Calculated properties

1. TaN (P-6m2), Sn migration by the interstitial mechanism: DFT (r2SCAN) QTAIM charge of Sn in the ground-state configuration -0.20 e, Sn magnetic moment in the lowest-energy configuration 0 μB, defect relaxation volume in the ground state 30.3 Å^3, shortest Sn–N interatomic distance in the most stable configuration 2.01 Å, shortest Sn–Ta interatomic distance in the most stable configuration 2.46 Å
2. an extra Sn atom in amorphous La2O3, charge +1, mean over cells' lowest sites: DFT (r2SCAN) (remark: a learned potential made the glass; charge or spin leaves the guest in some cells) electrons lost by Sn according to Bader charge analysis 0.79 e, spin moment of the whole cell (N↑ − N↓) 1 μB
3. Nb2N (P-31m), Sn on Nb's site: DFT (r2SCAN) QTAIM atomic charge q(Sn) 0.08 e, Sn site moment, m(Sn) 0 μB, defect relaxation volume 4.4 Å^3, shortest Sn-N interatomic distance 2.34 Å, shortest Sn-Nb interatomic distance 2.92 Å